Simulation summary

gas-phase reaction SiH2(NHtBu)2 → SiH(NHtBu) + tBuNH2 by r2SCAN-D4//PBE0-D3(BJ) (remark: not checked against measurements) -> reaction enthalpy at 298 K 218.7 kJ mol⁻¹